Computed values

We ran EAM (force field) on MgZr3 (#25) (remark: without LO-TO splitting) and found that its highest phonon wavenumber at q = 0 (without LO–TO splitting) is 304 cm⁻¹.